DFT results

Q: What does r2SCAN give for Rb2Li2SiO4 (P-1)?
A: The mean Bader basin volume (Rb) is 24.1 Å³, the mean Bader basin volume (Li) is 3.0 Å³, the mean Bader basin volume (Si) is 2.9 Å³ and the mean Bader basin volume (O) is 17.7 Å³.

Q: What does HSE06 give for NiIrTeO6 (P-31c)?
A: The calculated band gap is 0.43 eV.

Q: What does r2SCAN+rVV10 give for C8H3B2Br4MnO3 (P-1)?
A: The electrons per atom (filled shells, C 2p) is 2.6, the band centre from the valence band top (filled shells, C 2p) is -4.86 eV, the electrons per atom (filled shells, O 2p) is 4.4, the band centre from the valence band top (filled shells, O 2p) is -5.63 eV, the electrons per atom (filled shells, Br 4p) is 5.1 and the band centre from the valence band top (filled shells, Br 4p) is -2.22 eV.

Q: What does r2SCAN give for CoIr (P4/mmm)?
A: The resistivity times mean free path along worst axis is 10.4 ×10⁻¹⁶ Ω m².

Task: estimate the r2SCAN result for Pd2In (Pnma).
Answer: field gradient Vzz (In) 6.62 ×10²¹ V/m², field gradient's asymmetry (In) 0.38, quadrupole coupling size (In) 124 MHz and highest NQR line (In) 20.4 MHz

Q: What does r2SCAN give for Y2CuZn4Al3 (P-4m2)?
A: The colour CIELAB (L*) is 76, the colour CIELAB (a*) is 0.00, the colour CIELAB (b*) is 1 and the colour CIELAB (C*) is 1.

Q: What does r2SCAN+U give for RbFeF4 (P4/mmm)?
A: The electron density of states mass is 30 m_e, the effective density of conduction states at 300 K is 4.1e+21 per cm³, the distance to the next conduction band of its spin is 0.12 eV, the hole mass is 4.1 m_e, the hole density of states mass is 7.8 m_e and the effective density of valence states at 300 K is 5.5e+20 per cm³.

Q: What does r2SCAN+rVV10 shifted to the HSE06 gap give for KLiTlBi (R3m)?
A: The calculated onset above band gap is 0.93 eV, the onset of direct absorption at 10 per μm is 1.24 eV, the direct absorption at 589 nm is 39 per μm and the efficiency of an ideal solar cell 0.5 μm thick by direct absorption is 2.2 %.

Q: What does r2SCAN give for wurtzite AlAs (P6_3mc)?
A: The electron mass (in the ab plane) is 0.33 m_e and the electron mass (along c) is 0.29 m_e.
In experiments on AlAs (F-43m), the electron mass is 0.71 m_e (low temperature). In experiments on AlAs (zinc blende, F-43m), the electron mass is 0.71 m_e (density-of-states).

Q: What does HSE06 give for Rb2HgSe (Fm-3m)?
A: The calculated least direct gap is 2.77 eV, the calculated band gap with spin-orbit coupling is 2.49 eV and the calculated least direct gap with spin-orbit coupling is 2.49 eV.

Task: estimate the r2SCAN+rVV10 result for Ba2HfSe4 (I4/mmm).
Answer: hole mass (in the ab plane) 1.4 m_e and hole mass (along c) 0.46 m_e

Task: estimate the r2SCAN+rVV10 result for Tl2UBr6 (P-1).
Answer: mean Bader basin volume (Tl) 33.2 Å³, mean Bader basin volume (U) 19.7 Å³ and mean Bader basin volume (Br) 36.7 Å³

Q: What does r2SCAN+rVV10 give for EuTh4As5 (C2/m)?
A: The sizes of spin moments (with spin-orbit coupling, Eu) is 6.67 μB.

Q: What does r2SCAN give for LaNbO4 (I41/a)?
A: The calculated least direct gap slope with log volume is -0.82 eV and the hydrostatic bulk modulus is 117 GPa.
Experiment gives LaNbO4 (C2/c) a bulk modulus of 111 GPa.

Q: What does r2SCAN give for Fe3Ir (Fm-3m) (remark: metallic, and in good metals electrons carry most of the heat)?
A: The bulk over shear modulus is 2.36, the longitudinal sound speed is 5.44 km/s, the transverse sound speed is 2.83 km/s, the mean sound speed is 3.17 km/s, the Debye temperature is 404 K and the minimum lattice thermal conductivity is 1.1 W/(m K).

Task: estimate the HSE06 result for KSiF6 (R-3m).
Answer: sizes of the largest moments within atomic spheres (F) 0.16 μB

Task: estimate the r2SCAN result for SrCuZn2Al (Imm2).
Answer: mean Bader charge (Sr) 1.36 e, mean Bader charge (Cu) -1.11 e, mean Bader charge (Zn) -0.50 e and mean Bader charge (Al) 0.75 e

Q: What does r2SCAN+rVV10 give for AgIn3As2S2 (P-4m2)?
A: The electron mass (in the ab plane) is 0.043 m_e and the electron mass (along c) is 0.068 m_e.

Q: What does r2SCAN give for ScCrPd6 (P4/mmm)?
A: The net moment is 0.00 μB per atom.

Task: estimate the r2SCAN+rVV10 result for Ba8IrCu2 (C2/m).
Answer: field gradient Vzz (Cu) 3.49 ×10²¹ V/m², field gradient's asymmetry (Cu) 0.39, quadrupole coupling size (Cu) 18.6 MHz and highest NQR line (Cu) 9.52 MHz

Q: What does r2SCAN give for Mg2ZnGa2 (Amm2)?
A: The absorption of a small sphere in water (400 to 700 nm) is 7.0 μm²/μm³ and the absorption of a small sphere in water (700 to 1350 nm) is 2.4 μm²/μm³.

Q: What does r2SCAN give for Hf2PtGa2 (P4/mbm)?
A: The reflectance (450 nm) is 48 %, the reflectance (550 nm) is 46 %, the reflectance (633 nm) is 47 % and the reflectance (650 nm) is 48 %.

Q: What does r2SCAN+rVV10 give for BaLa4S5 (C2/m)?
A: The shear modulus is 40.5 GPa, the Young's modulus is 103 GPa, the Poisson ratio is 0.28, the density is 5.37 g/cm³, the hydrostatic bulk modulus is 77.2 GPa and the universal anisotropy index is 2.0.

Q: What does r2SCAN give for MnAl2 (Cmcm)?
A: The elastic constant (C11) is 167 GPa, the elastic constant (C12) is 48.9 GPa, the elastic constant (C13) is 68.8 GPa, the elastic constant (C22) is 220 GPa, the elastic constant (C23) is 53.4 GPa and the elastic constant (C33) is 186 GPa.

Task: estimate the r2SCAN result for YFe2Al2B (P4/mmm).
Answer: volume 14.7 Å³ per atom

Task: estimate the r2SCAN+rVV10 result for C13H19ClO4 (P2_1).
Answer: hole mass (along a) 7.2 m_e, hole mass (along b) 18 m_e and hole mass (along c) 32 m_e

Task: estimate the r2SCAN result for Ca2Ni17 (R-3m).
Answer: volume 12.4 Å³ per atom

Task: estimate the r2SCAN+rVV10 result for La4Au3Sb8 (P-4m2).
Answer: wavelength (dip in reflectance) 740 nm and reflectance (dip in reflectance) 44 %

Task: estimate the r2SCAN result for BaPtSeO6 (P312).
Answer: elastic constant (C11) 221 GPa, elastic constant (C12) 117 GPa, elastic constant (C13) 59.8 GPa, elastic constant (C33) 142 GPa, elastic constant (C44) 37.5 GPa and elastic constant (C15) -15.5 GPa

Task: estimate the r2SCAN result for LaCoNiGe2 (I-4m2).
Answer: log moment slope with log volume 0.68 and hydrostatic bulk modulus 110 GPa

Task: estimate the r2SCAN result for CaHfRh4Si4 (P4/mmm).
Answer: unscreened plasma energy of free electrons 3.19 eV, least unscreened plasma energy over polarisations 2.98 eV, lowest plasmon 19.61 eV, plasmonic quality −ε1/ε2 at 633 nm 0.00, sunlight absorbed by an opaque piece 43 % and daylight through a 10 nm film 28 %

Q: What does r2SCAN give for V3CoN (Cmcm)?
A: The shear modulus is 111 GPa, the Young's modulus is 288 GPa, the Poisson ratio is 0.30, the density is 6.78 g/cm³, the hydrostatic bulk modulus is 237 GPa and the universal anisotropy index is 0.25.